Simulation summary

## CdV2Br6, 2D slab
HLE17 results
largest spin moment on one atom: 2.825 μB

## AlGa2Pt4Y [No. 166]
mBEEF results
density of states within about 0.4 eV of the Fermi level: 0.267 states/eV per atom

## AlNiCoFe [No. 216], neutral nickel antisite on the iron site, supercell of 32 atoms
r2SCAN meta-GGA results
mean outward shift of the defect site's first shell of neighbours: 0.043 Å
largest shift of a host atom: 0.066 Å

## AlBiAg2S4 [No. 31]
SOGGA results
theoretical widest gap near the Fermi level: 0.994 eV
theoretical gap between filled and empty levels: 0.994 eV

## TiAl [I41/amd], neutral Ti vacancy, 36-atom cell, Ti-rich
r2SCAN meta-GGA results
formation energy: 3.10 eV

## Ga2ZnRh4Li [No. 123]
r2SCAN meta-GGA results
lattice constant a: 4.204 Å
lattice constant c: 5.952 Å
density: 9.843 g/cm³
mean distance to the nearest neighbour: 2.574 Å
mean distance from Li to its 8 nearest neighbours: 2.573 Å

## tantalum monoboride [No. 63]
BLYP results
density of states within about 0.4 eV of the Fermi level: 0.214 states/eV per atom

## ikunolite (Bi4S3)
OFR2 results
density of states within about 0.4 eV of the Fermi level: 0.185 states/eV per atom

## GaAl3As2Sb2 [P3m1], (11-20) surface, 4.2 Å film
HSE06 hybrid DFT results
theoretical smallest direct gap: 2.373 eV

## ZnBeGe2As4(100) [No. 121], 13.8 Å thick film
HISS results
theoretical smallest direct gap: 0.211 eV

## TaTe2H [No. 160], neutral vacant tellurium site (site 1 of 2), 28-atom supercell, referenced to the pure elements
HSE06+D3(BJ) results
remark: doubtful: it includes the strain energy of another functional's geometry
formation energy: 3.03 eV

## strontium copper oxychloride [No. 139], neutral vacant chlorine site, supercell of 35 atoms
r2SCAN+D3(BJ) results
density of states within about 0.4 eV of the Fermi level: 0.096 states/eV per atom